DFT results

With hybrid DFT (HSE06), we obtain for InRbGeBr<sub>6</sub> (P312) a calculated band gap of 3.1 eV.
With HSEsol, we obtain for Y<sub>8</sub>Si<sub>5</sub>C (I-4) ((001) biaxial strain, ε = -1.2%) a calculated band gap of 0.0 eV.